First-principles data

r2SCAN run on K2ZrW3O12 [R-3m] finished: field gradient Vzz (K) = 0.31 ×10²¹ V/m², field gradient's asymmetry (K) = 0.00, quadrupole coupling size (K) = 0.451 MHz, highest NQR line (K) = 0.226 MHz, field gradient Vzz (Zr) = -1.03 ×10²¹ V/m², field gradient's asymmetry (Zr) = 0.00